A Mg–Mg defect pair (Mg_Cu–Mg_Cu) in cuprite Cu2O (charge +2, atom: Mg with 4 O at 2.00 to 2.03 Å, part of the defect) was studied in PBEsol ΔSCF on r2SCAN geometries (remark: such values missed their lab check, which had only other elements; the frozen core may make Mg's shifts 10 to 20% too large; less sure, as charge may have moved towards the hole), where its core-level Mg 2p binding-energy shift (relative to Mg on Cu's site at charge +1) equals 0.71 eV.
Within transition-state theory on r2SCAN+rVV10, the reaction Ge-Se + NH3 → Ge-NH2 + H-Se of one molecule with one Ge-Se bond in amorphous phase of GeSe2 (for one 2.37 Å Ge–Se bond chosen for its low-energy transition state, attacked Ge coordinated by 4 Se, leaving Se by 2 Ge, Ge–Se–Ge angle 101°) (remark: not checked against measurements; a learned potential made the glass; may be several orders of magnitude too high; a higher saddle may lie on the way; no tunnelling or back reaction) is found to have a log10 of the rate constant in s⁻¹ (once the molecule is beside the bond, 25 °C) of 2.8 and a log10 of the rate per bond in s⁻¹ (in equilibrium with the gas at 1 bar, 25 °C) of 0.5.